Computed values

DFT-r2SCAN predicts that PbAg2IrF8 (P2/m, No. 10) has a magnetic moment of 0.08 μ_B/atom.

DFT-PBEsol gives MnCoCl3I (P1, No. 1) (remark: not the ground state) a largest single-site spin moment (m_max) of 4.279 Bohr magnetons.

DFT-HSE06 predicts that CuFeBr2I2 (P1, No. 1) has a calculated band-gap energy of 2.02 eV.

rev-vdW-DF2 gives TiS5 (Cmcm) a formation enthalpy of -0.76 eV/atom.